Calculated properties

According to LDA, the AuCu3-type ScIn3 (111) surface [Pm-3m, No. 221] (thickness t = 5.1 Å) (remark: doubtful: it includes the strain energy of another functional's geometry) has a surface energy γ of 0.92 J/m^2.
According to PBEsol, the (100) surface of BaSrF4 [P4/nmm] (4.2 Å film) has a conduction band minimum below the vacuum level of 1.06 eV.
According to MACE-MPA-0 (machine-learned potential), a neutral vacancy on the Mg sublattice in ringwoodite (magnesium orthosilicate) (28-atom host supercell, chemical potentials taken from the elemental phases) has a ΔEf of 7.33 eV.
At the PET-MAD-S 1.6 (machine-learned potential) level, Sn3Ag4In5 [Cm, No. 8] shows an enthalpy of formation of 0.01 eV atom⁻¹.
At the PET-OMAD-S (machine-learned potential) level, a neutral B interstitial in epsilon-ZrH2 [I4/mmm] (24-atom cell, H-rich) shows a ΔEf of 1.12 eV.
At the r2SCAN level, a neutral B interstitial in LiPt6Zn [P4/mmm, No. 123] (32-atom host supercell, chemical potentials taken from the elemental phases) (remark: doubtful: it includes the strain energy of another functional's geometry) shows a ΔEf of 0.84 eV.
According to PBE+D3(BJ), InGaSe2 [Cm] has a hole effective mass mh* harmonically averaged over directions of 0.151 m_0.
According to PBE, a neutral vacancy on the N sublattice (next to 6 Mo) in WMo3N4 [P-3m1, No. 164] (32-atom supercell) has an average DOS within approximately ±0.4 eV of the Fermi level of 0.415 states/eV per atom.
According to HSE06@PBE, GaAl2As3 [Imm2] has a calculated lowest direct band-gap energy E_dir of 1.890 eV.
According to r2SCAN, ilmenite-type zinc metastannate has an enthalpy of formation of -1.72 eV atom⁻¹.
At the SevenNet-0 (machine-learned potential) level, Se substituting for As (site 8 of 8) in Sc3B5As8 [Pm] (1 in 16) shows an energy of substitution of -0.73 eV.
According to r2SCAN, the Si2CGe (11-20) surface [P3m1, No. 156] (thickness t = 5.1 Å) (remark: doubtful: it includes the strain energy of another functional's geometry) has a surface energy γ of 0.71 J/m^2.
According to r2SCAN+rVV10, the NiAs-type lanthanum monoiodide (11-20) surface (thickness t = 9.9 Å) has an average DOS within approximately ±0.2 eV of the Fermi level of 0.789 states/eV per atom.
At the r2SCAN level, the CsCl-type ZrRu (110) surface (thickness t = 4.6 Å) shows an average DOS within approximately ±0.2 eV of the Fermi level of 0.625 states/eV per atom.
At the r2SCAN level, TaVSn2S6TeSe [P3m1, No. 156] (remark: doubtful: it includes the strain energy of another functional's geometry) shows a mixing enthalpy with respect to P3m1 Ta2Sn2S6TeSe and P3m1 V2Sn2S6TeSe of -18.11 meV atom⁻¹.
According to PBE, a film, in (11-20) orientation, of tantalum carbide (thickness ~8 Å, Nb replacing the outermost Ta atoms) has a calculated band gap Eg of 0.00 eV.
At the PBEsol level, N replacing O in Sr6SiGeO2 [Imm2, No. 44] (N doping level: 25%) shows a cell parameter a of 7.109 angstrom, a lattice parameter b of 9.993 angstrom, a length of lattice vector c of 7.140 angstrom, an average nearest-neighbor distance at the 6-coordinate dopant site of 2.509 angstrom and an atomic volume change ΔΩ/Ω0 of 1.198 %.
According to r2SCAN+D3(BJ), a neutral As vacancy in chalcopyrite BeSiAs2 [I-42d] (32-atom cell, from the pure elements) (remark: doubtful: it includes the strain energy of another functional's geometry) has a ΔEf of 3.46 eV.
At the BLYP level, the (0001) facet of geikielite (magnesium titanate) (thickness t = 13.9 Å) shows a conduction band minimum below the vacuum level of 2.22 eV.
At the PBEsol level, Hf3ZrGe2Si6 [C2] shows an average DOS within approximately ±0.4 eV of the Fermi level of 0.314 states/eV per atom and a mixing enthalpy with respect to C2 Hf2GeSi3 and C2 Zr2GeSi3 of -0.222 meV atom⁻¹.
At the vdW-DF-cx level, the Al4C2Si (11-20) surface [R-3m, No. 166] (thickness t = 7.1 Å) shows an ionisation energy of 4.07 eV.
At the PBEsol level, a nanosheet of HfPtS4 [P2/m, No. 10] (1L nanosheet) shows a conduction band minimum below the vacuum level of 5.26 eV.
At the PBE level, the (010) surface of M'-LuTaO4 [P2/c] (10.8 Å film) shows a calculated band gap Eg of 4.16 eV.
According to PW91, InGa2AlO6 [R3, No. 146] (remark: doubtful) has a hole effective mass mh* harmonically averaged over directions of 1.640 m_0.
At the r2SCAN level, a neutral N vacancy in Zr4CN3 [Pm-3m] (32-atom cell, from the pure elements) (remark: doubtful: it includes the strain energy of another functional's geometry) shows a ΔEf of 3.90 eV.
At the r2SCAN level, InGa3P2As2 [Pm, No. 6] shows a transverse elastic wave velocity in the polycrystal of 3.035 km/s and an elastic Debye temperature θD of 353.6 K.
In experiments on Au (Fm-3m), the shear modulus is 28 GPa (fcc, polycrystal), the Young's modulus is 78 GPa (293 K), the C11 is 186 GPa (fcc), the C12 is 163.1 GPa (fcc, 300 K), the C44 is 42 GPa (fcc) and the Poisson's ratio is 0.42 (fcc). According to EAM (force field), fcc gold has a Voigt–Reuss–Hill shear modulus of 30.07 GPa, an E_Hill of 84.43 GPa, a C11 of 168.8 GPa, a C12 of 135.3 GPa, a C44 of 44.49 GPa and a Poisson's ratio (Voigt–Reuss–Hill average) of 0.404.
At the MACE-MPA-0 (machine-learned potential) level, the (10-10) surface of NbSiC2 [P63mc] (8.2 Å film) shows a surface energy γ of 1.54 J/m^2.
According to PBE, Se replacing Cl in H12CrN4Cl2I [C2/m, No. 12] (1 in every 4 substituted) has a total spin magnetic moment of the cell of 5 μB and a maximum atom-resolved spin moment of 2.783 μB.
According to PW91, the (110) surface of MgCdO2 [P4/mmm] (4.6 Å film) has a calculated band gap Eg of 0.49 eV.
At the PBE level, La2RuMnSi2 [P-4m2] shows a magnetization M of 0.36 μ_B/atom.
At the PBEsol level, Bi replacing Te in CdHgSTe [R3m, No. 160] (1 in every 7 substituted) shows an energy of substitution of 1.60 eV.